Simulation summary

As measured, bulk Cu2GeSe3 (monoclinic) has a band gap of 0.78 eV. We ran HSEsol on the (100) surface of Cu2GeSe3 (Cmc21) (11.7 Å film) and found that its calculated E_gap is 1.33 eV.

We ran r2SCAN on a FeNiB2(010) slab (P21/m, monoclinic) (thickness t = 7.5 Å) (remark: doubtful) and found that its work function φ is 5.14 eV.